Calculations on Mo2TiWS8 (No. 44) with rev-vdW-DF2 yield an electronic DOS in a window of about ±0.4 eV centered on the Fermi energy of 0.303 states/eV per atom.